gaseous silicon tetrabromide (SiBr4), Si atom (bonded to 4 Br), isolated molecule by r²SCAN+rVV10 => bond distance R(Si–Br) 2.19 Å